DFT results

formula & system & theory & remark & result \\
\hline
polar o-HfO$_2$ co-doped on the cation sublattice with In (6.25%) and Ta (6.25%) & zero stress, single Hf$_{28}$In$_2$Ta$_2$O$_{64}$ SQS cell, homogeneous polarization switching with polar and spacer layers interchanged & DFT-LDA & not checked against measurements & barrier height for polarization switching 116.7 meV per formula unit; energy of the switched state referenced to the as-built state, dopants staying on the same sites 1.0 meV per formula unit; spontaneous polarisation along c, taken as half the switched charge 56.7 μC/cm² \\
polar orthorhombic (Pca21) Hf$_{0.5}$Zr$_{0.5}$O$_2$ with La on 6.25% of the cation sites and compensating vacancies on 1.56% of the O sites & (111) layer, -3% biaxial strain, one quasi-random Hf$_{15}$Zr$_{15}$La$_2$O$_{63}$ structure, lowest polarization-inversion path found with no constraint on the path, 32 formula units & r2SCAN+rVV10 & not checked against measurements & barrier height for polarization switching 27.3 meV per formula unit \\
polar orthorhombic (Pca21) Hf0.25Zr0.75O2 with uncompensated vacancies on 1.56% of the O sites & stress-free, one quasi-random Zr24Hf8O63 cell, uniform polarization reversal through the tetragonal structure & r2SCAN+rVV10 & not checked against measurements & barrier height for polarization switching 50.9 meV per formula unit; energy of the switched state referenced to the as-built state, dopants staying on the same sites 0.8 meV per formula unit; spontaneous polarisation along c, taken as half the switched charge 54.8 μC/cm² \\
wurtzite-type GaN with scandium substituted on 25% of the cation sites & (0001) layer, -3% biaxial strain, one quasi-random Ga$_{36}$Sc$_{12}$N$_{48}$ structure, lowest polarization-inversion path found with no constraint on the path, 48 formula units & DFT (PBEsol) & not checked against measurements & barrier height for polarization switching 100.5 meV per formula unit \\
wurtzite AlN co-doped with Mg (16.7% of cation sites) and Ta (8.33% of cation sites) & -1% biaxially strained (0001) film, disorder represented by a single Al$_{36}$Mg$_8$Ta$_4$N$_{48}$ SQS, concerted polarization flip through the flat-layered hexagonal structure & r2SCAN+rVV10 & not checked against measurements & barrier height for polarization switching 393.5 meV per formula unit; energy of the switched state referenced to the as-built state, dopants staying on the same sites 6.6 meV per formula unit; spontaneous polarisation along c, taken as half the switched charge 132.4 μC/cm² \\
polar orthorhombic (Pca21) HfO2 with In on 6.25% of the cation sites and Nb on 6.25% of the cation sites & stress-free, one quasi-random Hf28In2Nb2O64 cell, lowest unconstrained path found for polarization reversal in 32 formula units & DFT (PBEsol) & not checked against measurements & barrier height for polarization switching 50.0 meV per formula unit \\
polar orthorhombic (Pca2_1) Hf$_{0.5}$Zr$_{0.5}$O$_2$, La on 3.12% of cation sites, Al on 3.12% of cation sites, compensating O vacancies on 1.56% of O sites & fully relaxed, one Hf$_{15}$Zr$_{15}$LaAlO$_{63}$ SQS, uniform switching through the tetragonal P4_2/nmc structure & r2SCAN meta-GGA & not checked against measurements; the tetragonal structure is distorted & barrier height for polarization switching 40.9 meV per formula unit; energy of the switched state referenced to the as-built state, dopants staying on the same sites 21.3 meV per formula unit; spontaneous polarisation along c, taken as half the switched charge 45.5 μC/cm² \\
polar orthorhombic (Pca21) HfO$_2$ with Pb on 3.12% of the cation sites and compensating vacancies on 1.56% of the O sites & fully relaxed, one Hf$_{31}$PbO$_{63}$ SQS, uniform shift-across (SA) switching path through Pbcm, O passing through the cation planes & r2SCAN meta-GGA & not checked against measurements & barrier height for polarization switching 170.1 meV per formula unit; energy of the switched state referenced to the as-built state, dopants staying on the same sites 0.0 meV per formula unit; spontaneous polarisation along c, taken as half the switched charge 67.7 μC/cm² \\
wurtzite-type AlN with erbium substituted on 25% of the cation sites & zero stress, single Al$_{36}$Er$_{12}$N$_{48}$ SQS, lowest-energy unconstrained switching path found, 48 f.u. reversed & HSE06 on r2SCAN+rVV10 geometries & not checked against measurements & barrier height for polarization switching 58.9 meV per formula unit \\
wurtzite-type ZnO with beryllium substituted on 25% of the cation sites & zero stress, single Zn$_{36}$Be$_{12}$O$_{48}$ SQS, lowest-energy unconstrained switching path found, 48 f.u. reversed & r2SCAN meta-GGA & not checked against measurements & barrier height for polarization switching 46.4 meV per formula unit \\
cation–anion codoped Pca2₁ HfO$_2$ (Gd on 3.12% of cation sites, F on 1.56% of anion sites) & zero stress, single Hf$_{31}$GdO$_{63}$F SQS, lowest-energy unconstrained switching path found, 32 f.u. reversed & DFT-LDA & not checked against measurements & barrier height for polarization switching 57.1 meV per formula unit \\
o-ZrO$_2$ (Pca2₁, polar) & stress-free, uniform polarization reversal with oxygen crossing the cation planes, through Pbcm & RPA@r2SCAN on r2SCAN+rVV10 geometries & not checked against measurements & barrier height for polarization switching 144.0 meV per formula unit \\
yttrium-substituted ZrO$_2$ in the ferroelectric o-phase (Pca21) with a cation doping level of 6.25%, a compensating vacancy concentration of 1.56% of O sites and sequential dopant filling of adjacent (001) cation layers & stress-free Zr$_{30}$Y$_2$O$_{63}$ supercell, uniform polarization switching with interchange of the polar and nonpolar layers & DFT-LDA & not checked against measurements & barrier height for polarization switching 29.4 meV per formula unit; energy of the switched state referenced to the as-built state, dopants staying on the same sites 17.8 meV per formula unit; spontaneous polarisation along c, taken as half the switched charge 47.4 μC/cm² \\
wurtzite GaN co-doped with Ca (4.17% of cation sites) and Nb (2.08% of cation sites) & zero stress, single Ga$_{45}$Ca$_2$NbN$_{48}$ SQS, homogeneous polarization switching via the nonpolar h-BN-like phase & DFT-LDA & not checked against measurements & barrier height for polarization switching 415.2 meV per formula unit; energy of the switched state referenced to the as-built state, dopants staying on the same sites 0.8 meV per formula unit; spontaneous polarisation along c, taken as half the switched charge 133.2 μC/cm² \\
wurtzite GaN co-doped with Zn (8.33% of cation sites) and Zr (8.33% of cation sites) & zero stress, single Ga$_{40}$Zn$_4$Zr$_4$N$_{48}$ SQS, homogeneous polarization switching via the nonpolar h-BN-like phase & r2SCAN meta-GGA & not checked against measurements & barrier height for polarization switching 368.2 meV per formula unit; energy of the switched state referenced to the as-built state, dopants staying on the same sites 0.4 meV per formula unit; spontaneous polarisation along c, taken as half the switched charge 126.2 μC/cm² \\
wurtzite-type AlN with chromium substituted on 4.17% of the cation sites & zero stress, single Al$_{46}$Cr$_2$N$_{48}$ SQS, homogeneous polarization switching via the nonpolar h-BN-like phase & DFT (PBEsol) & not checked against measurements & barrier height for polarization switching 161.9 meV per formula unit; energy of the switched state referenced to the as-built state, dopants staying on the same sites 0.0 meV per formula unit \\
o-ZrO$_2$ (Pca2₁, polar) with 1.56% of O sites vacant and uncompensated & stress: 0, cell: Zr$_{32}$O$_{63}$, polarization reversal path: lowest found without constraints, formula units switched: 32 & r2SCAN meta-GGA & not checked against measurements; a path that begins at a vacancy wasn't tried & barrier height for polarization switching 39.2 meV per formula unit \\
wurtzite GaN co-doped with Mg (25% of cation sites) and Si (25% of cation sites) & zero stress, single Ga$_{24}$Mg$_{12}$Si$_{12}$N$_{48}$ SQS, homogeneous polarization switching via the nonpolar h-BN-like phase & HSE06 on r2SCAN+rVV10 geometries & not checked against measurements & barrier height for polarization switching 410.3 meV per formula unit \\
HfO$_2$ (Pca2₁) doped with Sn at 6.25% of the cation sublattice & fully relaxed, one Hf$_{30}$Sn$_2$O$_{64}$ SQS, uniform shift-across (SA) switching path through Pbcm, O passing through the cation planes & r2SCAN+rVV10 & not checked against measurements & barrier height for polarization switching 166.3 meV per formula unit; energy of the switched state referenced to the as-built state, dopants staying on the same sites 0.1 meV per formula unit; spontaneous polarisation along c, taken as half the switched charge 69.4 μC/cm² \\
polar orthorhombic (Pca2_1) ZrO$_2$, Sn on 6.25% of cation sites, uncompensated O vacancies on 3.12% of O sites & zero stress, single Zr$_{30}$Sn$_2$O$_{62}$ SQS cell, homogeneous polarization switching with polar and spacer layers interchanged & DFT-LDA & not checked against measurements & barrier height for polarization switching 54.1 meV per formula unit; energy of the switched state referenced to the as-built state, dopants staying on the same sites 44.9 meV per formula unit; spontaneous polarisation along c, taken as half the switched charge 51.4 μC/cm² \\
polar orthorhombic (Pca2_1) ZrO$_2$, Sn on 3.12% of cation sites, uncompensated O vacancies on 1.56% of O sites & zero stress, single Zr$_{31}$SnO$_{63}$ SQS cell, homogeneous polarization switching with polar and spacer layers interchanged & DFT-LDA & not checked against measurements & barrier height for polarization switching 45.7 meV per formula unit; energy of the switched state referenced to the as-built state, dopants staying on the same sites 21.7 meV per formula unit; spontaneous polarisation along c, taken as half the switched charge 54.0 μC/cm² \\
polar orthorhombic (Pca21) Hf0.5Zr0.5O2 with Ge on 6.25% of the cation sites & (111) film at -1% biaxial strain, one quasi-random Hf15Zr15Ge2O64 cell, lowest unconstrained path found for polarization reversal in 32 formula units & r2SCAN+rVV10 & not checked against measurements & barrier height for polarization switching 12.0 meV per formula unit \\
polar orthorhombic (Pca21) Hf$_{0.5}$Zr$_{0.5}$O$_2$ with Zn on 6.25% of the cation sites and compensating vacancies on 3.12% of the O sites & fully relaxed, one Hf$_{15}$Zr$_{15}$Zn$_2$O$_{62}$ SQS, uniform shift-across (SA) switching path through Pbcm, O passing through the cation planes & r2SCAN+rVV10 & not checked against measurements & barrier height for polarization switching 159.6 meV per formula unit; energy of the switched state referenced to the as-built state, dopants staying on the same sites 23.3 meV per formula unit; spontaneous polarisation along c, taken as half the switched charge 69.5 μC/cm² \\
ZrO$_2$ (Pca2₁) doped with Ce at 6.25% of the cation sublattice & (001) layer, +1% biaxial strain, one quasi-random Zr$_{30}$Ce$_2$O$_{64}$ structure, lowest polarization-inversion path found with no constraint on the path, 32 formula units & DFT (PBEsol) & not checked against measurements & barrier height for polarization switching 32.6 meV per formula unit \\
wurtzite-type Al$_{0.83}$Sc$_{0.17}$N with indium substituted on 2.08% of the cation sites & zero stress, single Al$_{39}$Sc$_8$InN$_{48}$ SQS, homogeneous polarization switching via the nonpolar h-BN-like phase & HSE06 on r2SCAN+rVV10 geometries & not checked against measurements & barrier height for polarization switching 160.0 meV per formula unit \\
wurtzite ZnO with Be on 33.3% of the cation sites & stress-free, one quasi-random Zn32Be16O48 cell, lowest unconstrained path found for polarization reversal in 48 formula units & r2SCAN+rVV10 & not checked against measurements & barrier height for polarization switching 57.7 meV per formula unit \\
wurtzite-type AlN with indium substituted on 8.33% of the cation sites & +3% biaxially strained (0001) film, disorder represented by a single Al$_{44}$In$_4$N$_{48}$ SQS, concerted polarization flip through the flat-layered hexagonal structure & DFT-LDA & not checked against measurements & barrier height for polarization switching 232.7 meV per formula unit; energy of the switched state referenced to the as-built state, dopants staying on the same sites 0.0 meV per formula unit; spontaneous polarisation along c, taken as half the switched charge 119.3 μC/cm² \\
wurtzite-type Al$_{0.75}$Sc$_{0.25}$N with lanthanum substituted on 2.08% of the cation sites & zero stress, single Al$_{35}$Sc$_{12}$LaN$_{48}$ SQS, homogeneous polarization switching via the nonpolar h-BN-like phase & r2SCAN meta-GGA & not checked against measurements & barrier height for polarization switching 152.7 meV per formula unit; energy of the switched state referenced to the as-built state, dopants staying on the same sites 12.3 meV per formula unit; spontaneous polarisation along c, taken as half the switched charge 116.9 μC/cm² \\
HfO$_2$ (Pca2₁) doped with Ce at 6.25% of the cation sublattice & (111) layer, -1% biaxial strain, one quasi-random Hf$_{30}$Ce$_2$O$_{64}$ structure, lowest polarization-inversion path found with no constraint on the path, 32 formula units & DFT (PBEsol) & not checked against measurements & barrier height for polarization switching 41.3 meV per formula unit \\
polar orthorhombic (Pca21) Hf0.5Zr0.5O2 with Mg on 3.12% of the cation sites and compensating vacancies on 1.56% of the O sites & (111) film at -2% biaxial strain, one quasi-random Zr16Hf15MgO63 cell, uniform polarization reversal through the tetragonal structure & HSE06 on r2SCAN+rVV10 geometries & not checked against measurements; the tetragonal structure is distorted & barrier height for polarization switching 36.2 meV per formula unit \\
ZnO (wurtzite, P6_3mc) & (0001) film, 0% biaxial strain, homogeneous polarization switching via the h-BN-like structure & DFT (PBEsol) & not checked against measurements & barrier height for polarization switching 247.0 meV per formula unit \\
wurtzite ZnO with Be on 41.7% of the cation sites & stress-free, one quasi-random Zn28Be20O48 cell, lowest unconstrained path found for polarization reversal in 48 formula units & HSE06 on r2SCAN+rVV10 geometries & not checked against measurements & barrier height for polarization switching 33.2 meV per formula unit \\